First-principles data

NaTlCdTe₂ (C2/m, monoclinic)
functional: PET-OMAD-S (machine-learned potential)
softest optical mode frequency at q = 0 (negative if unstable): 19.97 cm^-1